DFT results

According to MACE-MPA-0 (machine-learned potential), Mg₅HgO₆ [P4/mmm] (remark: without LO-TO splitting) has a highest Γ-point phonon frequency of 588 cm^-1. According to r²SCAN, K2RbSc3Te6 [Cm] (remark: without LO-TO splitting) has a highest Γ-point phonon frequency of 242 cm^-1. At the CHGNet 0.3.0 (machine-learned potential) level, Sr₂CoO₃ [Immm] (remark: without LO-TO splitting) shows a highest Γ-point phonon frequency of 397 cm^-1. According to r²SCAN, YLaO₃ [R32] (remark: without LO-TO splitting) has a highest Γ-point phonon frequency of 548 cm^-1.